Simulation summary

Calculations on the second transition state in the aqueous cleavage of the Si-O bond of Si(OSiH3)2(CH3)-OSiH3 (a cluster model of a low-k organosilicate) by water (helped by F⁻) (3 further explicit waters, etchant at 1 mol/L, associative path; at this point: Si-O breaks and H transfer) with B3LYP-D4/C-PCM yield a length of the Si–O bond to the leaving group of 2.386 Å and an imaginary-mode frequency νi (magnitude) of 101 1/cm. Calculations on the reaction Ru(tmm)(CO)3* → Ru(tmm)(CO)2* + CO* on Ru(0001) precovered with 3.1 tmm per nm² (1.59 nm² cell, tmm: trimethylenemethane) with rev-vdW-DF2 (remark: this method missed its lab check on clean surfaces' barriers; getting through the layer probably has a higher barrier) yield an ETS − EIS, with the adsorbed reactant as initial state of 0.94 eV and an energy of the activated complex relative to the reactant in the gas phase of 0.47 eV. Calculations on H abstraction from adsorbed cyclo[CH2CH2CH2CH2CHCH] giving adsorbed cyclo[CH2CH2CH2CHCHCH] and adsorbed H on Ru/Si-terminated CsCl-type RuSi(110) with rev-vdW-DF2 yield a carbon-hydrogen distance in the activated complex (bond being broken) of 1.73 Å, a rigid-slab imaginary frequency at the first-order saddle point, given as a positive number of 668 1/cm, a q_Bader(ads) at the TS of -0.21 e and a zero-point energy correction to the forward activation energy of -0.14 eV. Calculations on the dissociative attachment process e + WBr2 → Br⁻ + WBr in the gas phase with B2GP-PLYP-D3(BJ)//ωB97X-D3(BJ) (remark: not checked against measurements) yield a 0 K thermochemical threshold energy of 0.77 eV. Calculations on Si3Ge (P-4m2) with B on 12.5% of the Ge sites (1.5×10²¹ cm⁻³) (ordered alloy, periodic array of neutral dopants, at the undoped r2SCAN lattice, no spin-orbit coupling) with HSE06 on r2SCAN geometries (remark: not checked against measurements) yield a Fermi level position below the VBM in a rigid-band model of the undoped host with the same number of holes of 0.423 eV and a N(EF) of the undoped host with rigid bands at the same hole concentration of 5.9e+21 per eV per cm³. Calculations on an O atom (bonded to C and As; one of 3 alike) of gaseous triethoxyarsine (As(OEt)3) (isolated molecule) with r2SCAN on r2SCAN+rVV10 geometries yield a ground-state Bader charge of O of -1.14 e, a q_Bader(O) with the core hole (hole charge included) of -0.67 e and a highest minus lowest initial-state O 1s core-level shift (CLS) among like atoms of 0.06 eV. Calculations on a stack of MoS2, MoS2 and WS2 (bottom to top) in AbA BcB CbC stacking (sites lettered from the bottom, anions in capitals, strained to a common lattice) with r2SCAN+rVV10 (remark: not checked against measurements) yield a valence band edge Ev at the zone centre relative to the vacuum above the top surface of -5.532 eV, a fraction of the VBM probability density in layer 1 from the bottom of 13 %, a fraction of the VBM probability density in layer 2 from the bottom of 52 %, a fraction of the VBM probability density in layer 3 from the bottom of 34 %, an energy of the conduction band bottom at K with the top-side vacuum level set to zero of -4.411 eV and a layer-resolved CBM weight (layer 1, numbered bottom to top) of 100 %. With DFT (r2SCAN), we obtain for orthorhombic antipolar ZrO2 (space group No. 61, Pbca) containing gadolinium on 6.25% and tantalum on 6.25% of its cation sites (stress-free, one quasi-random Zr28Gd2Ta2O64 cell) (remark: not checked against measurements) a shortest cell edge in the pseudocubic setting of 5.060 Å, a bpc (apc ≤ bpc ≤ cpc) of 5.111 Å and a longest pseudocubic lattice parameter of 5.275 Å. Calculations on a substitutional molybdenum impurity in elemental silicon-I (charge -1, spin 1/2, about D2d symmetry, nucleus: Mo with 4 Si at 2.41 Å, part of the defect and with the most spin) with PBEsol on HSE06 geometries (remark: not checked against measurements) yield an eQV_zz/h for ⁹⁵Mo of -2.66 MHz. With DD-PBE0 on r2SCAN geometries, we obtain for Y_i in amorphous Si3N4 (charge +2, Fermi level at mid-gap, mean over cells' lowest sites) (remark: not checked against measurements; a learned potential made the glass; the guest binds to a flaw of the glass in some cells; charge or spin leaves the guest in some cells; an electronic state is unsure; the glass settled further in some cells) a formation energy with μ_Y set to the energy of an isolated Y atom of -4.82 eV. Calculations on the reaction Hf(NMe2)4 → C8H23HfN4* + H* (by C-H scission; Hf(NMe2)4 = tetrakis(dimethylamido)hafnium) at a full inhibitor layer of butyl(dimethylamino)dimethylsilane (bound by SiMe2(nBu)(NMe2) → SiC8H20N* + ½ H2; 2.0 per nm²), less one molecule per cell, on bare W(110) surface (1.48 nm² cell, gas at 10 Pa) with transition-state theory on optB88-vdW//r2SCAN+rVV10 (remark: not checked against measurements; other bonds change too; with estimated vibrations) yield a lg(k_rev/s⁻¹), T = 250 °C of 0.2. With r2SCAN+rVV10//rev-vdW-DF2, we obtain for H2O adsorbed on Si-terminated CoSi2(111) precovered with 16.1 Si per nm² (1.12 nm² cell) (remark: the same calculation in rev-vdW-DF2 missed its lab check on clean surfaces) a binding energy to the surface (negative if bound) of -0.19 eV. With r2SCAN+rVV10 with HSE06 band edges, we obtain for oxygen substituting for antimony in zinc-blende gallium(III) antimonide (F-43m, no. 216) (in the growth that favours it most, with chemical potentials relative to the elements of -3.56 eV for O and -0.38 eV for Sb) (remark: an unsure finite-size correction; not checked against measurements) a charge-state -1 formation energy (EF at the VB maximum) of 3.17 eV, a charge-state -2 formation energy (EF at the VB maximum) of 4.32 eV and a charge-state -3 formation energy (EF at the VB maximum) of 5.11 eV. Calculations on the elementary step MoOF3* → MoOF2* + F* on O-covered Mo(110) with 10.7 preadsorbed O atoms per nm² (1.12 nm² cell) with rev-vdW-DF2 (remark: this method missed its lab check on clean surfaces' barriers; the layer rearranges into a higher form than its reference, and a lower one may exist; the layer has a lower arrangement that the search missed) yield an ETS − EIS, with the adsorbed reactant as initial state of 0.78 eV. Calculations on the aqueous conversion of [TiO(CH4N2O)(OH)2(H2O)2] (distorted octahedral, singlet, ligand bound by 1 carbonyl O) to [TiO(CH4N2O)(OH)2] (tetrahedral, singlet, ligand bound by 1 carbonyl O) (balanced by liquid water; ligand, in any protonation state: urea) with LC-ωPBE-D3(BJ)/SMD//B3LYP-D4 with no outer waters (remark: not checked against measurements) yield a standard Gibbs energy difference (products − reactants) at 25 °C of -14.0 kJ/mol. With LAK on r2SCAN geometries, we obtain for an In atom (bonded to 5 O; 3.52 Å from the defect) at an O vacancy holding two H (charge 0; as two H on metals; the missing O was bonded to 4 In; nearest metals In at 1.9 Å, In at 2.4 Å, In at 2.6 Å, In at 3.5 Å and In at 3.6 Å) in a-In–Ga–Zn–O with cation ratio In:Ga:Zn = 2:1:1 (remark: such values missed their lab check, which had only other elements; a learned potential made the glass; includes a lasting rearrangement of the glass) a C_Q(¹¹⁵In) of 181 MHz.